Calculated properties

formula  space group  case  method  result
ordered In0.5Ga0.5Bi  -  (001)-cut slab, about 15 Å thick, with antimony in place of the outermost bismuth  DFT (LDA)  E_vac − EF 4.96 eV
ordered In0.2Al0.8Sb(100) surface  Imm2, orthorhombic  d_slab = 8.9 Å  DFT-HSE06  calculated smallest direct gap 1.414 eV
In2GaP2Bi  P3m1, trigonal  substitutional tin impurity at the bismuth site (Sn_Bi), on 1 of 4 sublattice sites  LAK  mean density of states in a window of roughly ±0.4 eV centred on EF 0.089 states/eV per atom
monoclinic NaOH(010) surface  -  d_slab = 5.1 Å  DFT (LDA)  VBM depth below vacuum 4.50 eV
ordered Zr0.5Ti0.5Si(100) surface  Pmn2_1, orthorhombic  d_slab = 5.6 Å  DFT-PBEsol  mean density of states in a window of roughly ±0.2 eV centred on EF 0.551 states/eV per atom
NbWS3Se  Cm, monoclinic  two-dimensional (2D) nanosheet, 2 layers thick  PBE+D3(BJ)  cleavage energy Ecl 0.65 J m-2
Ga4AlAs5  I-4  neutral As vacancy (next to 1 Al and 3 Ga), 30-atom cell, from the pure elements  DFT-PBE  defect formation enthalpy ΔHf 3.33 eV
PbCdTe2  R-3m, rhombohedral  neutral lead on the tellurium site (Pb_Te), 28-site supercell  DFT (LDA)  mean density of states in a window of roughly ±0.4 eV centred on EF 0.256 states/eV per atom